With DFT (r2SCAN), we obtain for CsLiCrO4 [F-43m, No. 216] a shear modulus of 15 GPa and a Young's modulus of 39 GPa.

Calculations on GdAuTe2 [P-421m, No. 113] with r2SCAN, harmonic yield a lowest optical phonon at Γ (negative if imaginary) by r2SCAN of 21 cm⁻¹, a highest phonon at Γ without the LO shift by r2SCAN of 159 cm⁻¹, a lowest phonon among the waves that double the cell (negative if imaginary) by r2SCAN of 13 cm⁻¹, a most imaginary phonon (negative, or 0 if there is none) by r2SCAN of 0 cm⁻¹, a top of the phonon spectrum by r2SCAN of 174 cm⁻¹ and a mean phonon frequency by r2SCAN of 85 cm⁻¹.

With perturbation theory (r2SCAN), we obtain for CdBeTe2 [I-42d, No. 122] an electronic permittivity, as AMSET was given it of 7.4.

With DFT (r2SCAN), we obtain for ZnAl2GeN4 [Pmn21] a magnetic moment of 0.0 μB per atom.

With DFT (r2SCAN), we obtain for stannite-type CuZn2GaS4 a lattice thermal conductivity in its best direction at 300 K by the Boltzmann equation in r2SCAN of 16.58 W/(m K).

Calculations on Lu2ZrO5 [P-1, No. 2] with DFT (r2SCAN) yield a calculated least direct gap of 3.91 eV.

Calculations on NiGeO2 [P1] with hybrid DFT (HSE06) yield a free path beyond which half of the heat is carried at 300 K by the Boltzmann equation in HSE06 of 27.8 nm and a share of the heat-carrying phonons' scattering that is by four-phonon collisions in HSE06 at 300 K of 16 %.

With DFT (r2SCAN), we obtain for Y3Pt4Ge6 [P21/m, No. 11] a bulk modulus of 130 GPa.

Calculations on Y2GaTe [Cmcm, No. 63] with Boltzmann equation in the hybrid HSE06 yield a share of the lattice thermal conductivity that is tunnelling between modes at 300 K by the Boltzmann equation in HSE06 of 2.03 % and a mean width of the phonons, as a share of their frequency, at 300 K by the Boltzmann equation in HSE06 of 0.71 %.

With AMSET without the carriers' screening of phonons (r2SCAN's bands fitted to HSE06's, with spin-orbit coupling), we obtain for Ag2In2Te3S [C2, No. 5] a mobility with 10¹⁹ electrons per cm³ at 600 K by AMSET of 193 cm²/(V s).

Calculations on La5SbTe4 [I4/m, No. 87] with r2SCAN+rVV10 yield a bulk modulus of 60 GPa.

Calculations on the (0001) facet of Zr2Co3Ga [P63/mmc, No. 194] with DFT (r2SCAN) yield a surface energy of 2.1 J/m².

With HSE06, intrinsic part, bands filled at 300 K, we obtain for CdBiAs [R3m] a spin Hall conductivity in HSE06 of 571 ħ/e S/cm and a spin Hall conductivity in HSE06 with the spin along its own flow of 293 ħ/e S/cm.

With r2SCAN+rVV10, we obtain for Cu2ZnGeTeS3 [P1, No. 1] a shear modulus of 34 GPa and a Young's modulus of 88 GPa.

Calculations on TmZr2Sn [Cmcm, No. 63] with anisotropic Eliashberg theory in PBEsol yield a superconducting temperature by anisotropic Eliashberg theory of 0.0 K.

Calculations on Y2ZrN3 [I4/mmm, No. 139] with DFT (r2SCAN) yield a magnetic moment of 0.0 μB per atom.